SrInAs (P-6m2)
functional: PBEsol
density of states N(E) averaged over approximately EF ± 0.2 eV: 0.406 states/eV per atom
mean carrier speed at the Fermi energy: 5.899 10⁵ m/s

ZnBeTe2 (P-4m2, tetragonal), -0.75% biaxial strain in the (001) plane
functional: PBEsol
perpendicular strain ε⊥ along the (001) normal: 0.724 %

ZrTiSe3Te (Cm), -2% biaxial strain in the (100) plane
functional: r2SCAN+rVV10
maximum distance from Se to its first-shell neighbors: 2.666 Å
perpendicular strain ε⊥ along the (100) normal: 1.226 %

ZnSiSbP (I212121), on the lattice of ZnSiSbAs
functional: MACE-MPA-0 (machine-learned potential)
compression modulus: 46 GPa

AgCuB2Se4 (I-4, tetragonal), +0.5% biaxial strain in the (001) plane
functional: BEEF-vdW
volume: 18.9 A^3/atom

AlGaIn2Sb4 (P3m1, trigonal)
functional: PBEsol
E_f: -0.07 eV/atom

CdSnPb2Te4 (R3m, rhombohedral), R3m order with 30% unlike pairs
functional: PET-OMAD-S (machine-learned potential)
polycrystalline transverse sound velocity: 1.473 km s⁻¹
elastic-constant Debye temperature TD: 156.3 K

W2MoSiC4 (P3m1), P3m1 order with 10% unlike pairs
functional: PET-MAD-S 1.6 (machine-learned potential)
E_f: 0.27 eV/atom

C20H16Br2 (P-1, triclinic), at 3 GPa
functional: LDA
remark: doubtful
mh* (harmonic average over directions): 2.453 m0

AgDySe2 (R-3m, rhombohedral)
functional: MACE-MPA-0 (machine-learned potential)
compression modulus: 50 GPa

Pt2CaSrO6 (C2/m, monoclinic)
functional: PBEsol
calculated bandgap energy: 0.97 eV

AlPS2Se2 (P1, triclinic)
functional: HSE06
electron effective mass m*: 0.78 m0

PtBaAs2 (Cmcm, orthorhombic)
functional: r2SCAN-L
remark: doubtful: it includes the strain energy of another functional's geometry
E_f: -0.89 eV/atom

In4BP5 (I-4m2)
functional: PBEsol
remark: without LO-TO splitting
highest Γ-point phonon frequency: 572 cm^-1

MoZr2Te6 (C2/m, monoclinic)
functional: rev-vdW-DF2
crystallographic density Dx: 6.947 g/cm3
average nearest-neighbour interatomic distance: 2.829 Å
a: 15.00 Å
b-axis length: 3.764 Å
c: 9.416 Å
interaxial angle β in the conventional cell: 110.1 °

BiOI, sheet, +1.5% biaxial strain in its plane
functional: PBEsol
mh* (harmonic average over directions): 0.507 m0
elastic strain energy: 4.141 meV per atom
average in-plane stress (tensile positive): 1.704 N/m